According to PET-OMat-S (machine-learned potential), Co₂DyGeSn [I4mm] has a wavenumber of the lowest-lying optical phonon at the Brillouin zone centre (negative if imaginary) of 93.64 cm^-1.
According to PBE, NaFeAs (sodium iron arsenide) [P4/nmm] (ε_[001] = -2%, uniaxial) (remark: doubtful) has a wavenumber of the lowest-lying optical phonon at the Brillouin zone centre (negative if imaginary) of 140.2 cm^-1.
According to GFN1-xTB (tight binding), VN (vanadium nitride) [P6$_{3}$/mmc] (-1% isotropic strain within the (0001) plane) has a wavenumber of the lowest-lying optical phonon at the Brillouin zone centre (negative if imaginary) of 198.7 cm^-1.
At the SevenNet-l3i5 (machine-learned potential) level, TiAlN$_{2}$ (titanium aluminum nitride) [P$\bar{4}$m2] shows a wavenumber of the lowest-lying optical phonon at the Brillouin zone centre (negative if imaginary) of 249.0 cm^-1.
According to r²SCAN, InGaAs2 [P3m1] (+1.6% biaxial strain in the (0001) plane) has a wavenumber of the lowest-lying optical phonon at the Brillouin zone centre (negative if imaginary) of 38.63 cm^-1.
According to MACE-MPA-0 (machine-learned potential), Sr$_{2}$ZrHfO$_{6}$ (strontium zirconium hafnium oxide) [I4/m] has a wavenumber of the lowest-lying optical phonon at the Brillouin zone centre (negative if imaginary) of -84.93 cm^-1.
At the PBE level, Mg4SnSiO8 [F-43m] (+1.5% biaxial strain in the (001) plane) shows a wavenumber of the lowest-lying optical phonon at the Brillouin zone centre (negative if imaginary) of 150.2 cm^-1, an average high-frequency dielectric constant of 3.406, an orientationally averaged refractive index in the long-wavelength limit of 1.845 and an optical birefringence (extraordinary minus ordinary) of -0.013.
At the PBE level, a 2D form of MoTe$_{2}$ (molybdenum telluride) (in-plane strain: -0.5%, biaxial) shows a wavenumber of the lowest-lying optical phonon at the Brillouin zone centre (negative if imaginary) of 114.5 cm^-1.
According to PET-OMat-S (machine-learned potential), Li2O [Pn-3m] has a wavenumber of the lowest-lying optical phonon at the Brillouin zone centre (negative if imaginary) of -134.0 cm^-1.
According to MACE-MPA-0 (machine-learned potential), GaAlP2 [R3m] has a wavenumber of the lowest-lying optical phonon at the Brillouin zone centre (negative if imaginary) of 93.87 cm^-1.
According to LDA, Ga$_{7}$P$_{6}$As [R3m] has a wavenumber of the lowest-lying optical phonon at the Brillouin zone centre (negative if imaginary) of 44.46 cm^-1.
According to PBE, RhCuAl$_{4}$ intermetallic [Cmmm] has a wavenumber of the lowest-lying optical phonon at the Brillouin zone centre (negative if imaginary) of -108.5 cm^-1.